Computed values

Compound, Theory, Result
scission of surface-bound CCCHCHCC into surface-bound CCHCHCC and a carbon adatom on Mo(110), harmonic transition-state theory on RPBE//rev-vdW-DF2, "log10 of the forward rate coefficient in s⁻¹ at 200 °C 0.4; log10 of the forward rate coefficient in s⁻¹ at 300 °C 2.6; log10 of the forward rate coefficient in s⁻¹ at 400 °C 4.2; log10 of the reverse rate coefficient in s⁻¹ per surface site at 300 °C, for unit coverages of the reacting species 3.4"
ring cleavage of surface-bound cyclo[CCCHCHCHCH] to give the open-chain species CCHCHCHCHC* on Ru(101̄5), harmonic transition-state theory on RPBE//rev-vdW-DF2, log10 of the forward rate coefficient in s⁻¹ at 200 °C 7.0; log10 of the forward rate coefficient in s⁻¹ at 300 °C 8.2; log10 of the forward rate coefficient in s⁻¹ at 400 °C 9.0; lg(k_rev/s⁻¹) at 300 °C 2.0